Calculated properties

crystal, system, method, remark, segregation energy relative to a substitutional site in bulk Cu (negative = favorable segregation) [eV]
Bi at the Σ11 (332)[1-10] symmetric tilt grain boundary of fcc Cu, "solute on the Cu site 0.7 Å away from the interface plane, boundary area of 1.20 nm² per solute atom", r²SCAN, this method missed its lab check, -0.70